Simulation summary

| compound | symmetry | method | remark | result |
|---|---|---|---|---|
| Fm-3m CdO(100) on P42/nmc ZrO2(001) | - | r2SCAN+rVV10 with HSE06 band edges | - | hole barrier from CdO into ZrO2 1.30 eV; electron barrier from ZrO2 into CdO -3.52 eV |
| ScPt3 (100)/platinum(II) sulfide (112) | - | r2SCAN+rVV10 with HSE06 band edges | this method failed a lab check: a barrier's change between two metals on one substrate | electron Schottky barrier 0.685 eV; hole Schottky barrier 0.882 eV |
| Hg0.6875Cd0.3125Te/Hg0.375Cd0.625Te, pseudomorphic on CdTe(001) | - | HSE06 with spin–orbit coupling | - | electron barrier from Hg0.6875Cd0.3125Te into Hg0.375Cd0.625Te 0.355 eV; hole barrier from Hg0.6875Cd0.3125Te into Hg0.375Cd0.625Te 0.143 eV; computed band gap Eg of Hg0.6875Cd0.3125Te 0.105 eV; computed band gap Eg of Hg0.375Cd0.625Te 0.603 eV |
| KN2Pa | R-3m | HSE06 | - | computed energy gap 3.34 eV |